First-principles data

Compound & Symmetry & Functional & Result \\
\hline
Ta$_{2}$Ru$_{3}$In & P4/mmm, #123 & r2SCAN & mean Bader charge (Ta) 1.31 e; mean Bader charge (Ru) -1.03 e; mean Bader charge (In) 0.47 e \\
Zr$_{4}$N$_{3}$S & P6$_{3}$/mmc, #194 & r2SCAN & nearest neighbours (Zr–N) 2.27 Å; nearest neighbours (Zr–S) 2.64 Å \\
LaRh$_{2}$Si & Cmcm, #63 & r2SCAN & states at the Fermi level per eV per atom of its element (La 5d) 0.40; states at the Fermi level per eV per atom of its element (La 4f) 0.054; states at the Fermi level per eV per atom of its element (Rh 4d) 0.32; states at the Fermi level per eV per atom of its element (Si 3p) 0.22 \\
MgNiPtGa & I$\bar{4}$m2, #119 & r2SCAN & quadrupole coupling size (Ni) 1.57 MHz; highest NQR line (Ni) 0.786 MHz; field gradient Vzz (Ga) -1.21 ×10²¹ V/m²; field gradient's asymmetry (Ga) 0.00; quadrupole coupling size (Ga) 5.00 MHz; highest NQR line (Ga) 2.50 MHz \\
C14H10Cl2N2 & P21/c & r2SCAN+rVV10 & mean electron mass 5.30 electron masses \\
Nb$_{2}$VMo$_{5}$ & I4/mmm, #139 & r2SCAN & shear modulus 96.9 GPa; Young's modulus 256 GPa; Poisson ratio 0.32; density 9.40 g/cm³; hydrostatic bulk modulus 241 GPa; universal anisotropy index 0.53 \\
CaCuAuSi2 & I-4m2 & r2SCAN & electrons per atom (filled shells, Cu 3d) 9.7; band centre from the Fermi level (filled shells, Cu 3d) -3.34 eV; electrons per atom (filled shells, Au 5d) 9.6; band centre from the Fermi level (filled shells, Au 5d) -5.77 eV; electrons per atom (filled shells, Si 3p) 3.5; band centre from the Fermi level (filled shells, Si 3p) -3.48 eV \\
K$_{2}$CuAs & Cmcm, #63 & r2SCAN+rVV10 & volume 27.1 Å³ per atom \\